Computed values

We ran optB86b-vdW on TaTiNb2O8 (Pmmm) and found that its net magnetic moment μ is 0.1 Bohr magnetons per atom.
When monoclinic MnFeS2O8 (C2/m) is calculated with PBEsol, the net magnetic moment μ is 0.8 Bohr magnetons per atom.
We ran revPBE on a (111) film of Fe3Pt (about 11 Å thick) and found that its net magnetic moment μ is 2.2 Bohr magnetons per atom.
We ran PBEsol on a rhombohedral PtFe(10-10) slab (R-3m) (6.3 Å thick film) and found that its net magnetic moment μ is 1.7 Bohr magnetons per atom.
When a rhombohedral Co2PdNi(11-20) slab (R-3m) (5.1 Å thick film) is calculated with PBEsol, the net magnetic moment μ is 1.1 Bohr magnetons per atom.
We ran LDA on tetragonal Mn2CoNi (P4/mmm) and found that its net magnetic moment μ is 2.1 Bohr magnetons per atom.
When monoclinic MnC2O6 (P2_1/c) is calculated with PBE+D3(BJ), the net magnetic moment μ is 0.3 Bohr magnetons per atom.
When orthorhombic VNbO4 (Cmmm) is calculated with PBEsol, the net magnetic moment μ is 0.3 Bohr magnetons per atom.
We ran PBEsol on a freestanding sheet of ordered CrOBr0.25Cl0.75 and found that its net magnetic moment μ is 1.0 Bohr magnetons per atom.
When PdFe3 (Fm-3m) is calculated with rVV10, the net magnetic moment μ is 2.1 Bohr magnetons per atom.
When a freestanding sheet of 1T-CrTe2 (number of layers: 1) is calculated with rev-vdW-DF2, the net magnetic moment μ is 0.8 Bohr magnetons per atom.
We ran PBEsol on a (110)-oriented film of CoFe (thickness ≈ 10 Å) and found that its net magnetic moment μ is 2.2 Bohr magnetons per atom.
When a tetragonal CoAu(110) slab (P4/mmm) (5.9 Å thick film) is calculated with PBE, the net magnetic moment μ is 1.0 Bohr magnetons per atom.
We ran PBEsol on a rock-salt CrN(110) slab (Fm-3m) (4.3 Å thick film) (remark: not the ground state) and found that its net magnetic moment μ is 1.0 Bohr magnetons per atom.
When a (001)-oriented film of Ag (~8 Å thick, outermost Ag replaced by Co) is calculated with WC, the net magnetic moment μ is 0.9 Bohr magnetons per atom.
When the (10-10) surface of CoZn (P63/mmc) (6.8 Å film) is calculated with PBE, the net magnetic moment μ is 0.7 Bohr magnetons per atom.
When rhombohedral CoPd (R-3m) is calculated with PBEsol, the net magnetic moment μ is 1.1 Bohr magnetons per atom. Measurements on CoPd (Fm-3m) find a saturation moment per atom of 1.16 μB (extrapolated to 0 K and infinite field, magnetic induction).
We ran PBE on a tetragonal FeNi2(001) slab (I4/mmm) (5.3 Å thick film) and found that its net magnetic moment μ is 1.4 Bohr magnetons per atom.
When hexagonal MnSb (P6_3/mmc) is calculated with rev-vdW-DF2, the net magnetic moment μ is 1.4 Bohr magnetons per atom. When MnSb (P63/mmc) is measured, the saturation moment per atom is 1.75 μB (NiAs type, extrapolated to 0 K).
We ran PBE on the (11-20) surface of CsVBr3 (P63/mmc) (7.5 Å film) (remark: not the ground state) and found that its net magnetic moment μ is 0.6 Bohr magnetons per atom.
We ran PBE+U on a freestanding sheet of CdCl2-type CoCl2 (R-3m) (number of layers: 1) and found that its net magnetic moment μ is 1.0 Bohr magnetons per atom.
We ran PBEsol on TaMnGe4 (C2/m) and found that its net magnetic moment μ is 0.2 Bohr magnetons per atom.
When the (001) surface of Mn2Co (Fmmm) (6.0 Å film) is calculated with PBEsol (remark: doubtful), the net magnetic moment μ is 1.8 Bohr magnetons per atom.
We ran PBE on the (001) surface of CrGeTe2 (Pnnm) (8.1 Å film) and found that its net magnetic moment μ is 1.0 Bohr magnetons per atom.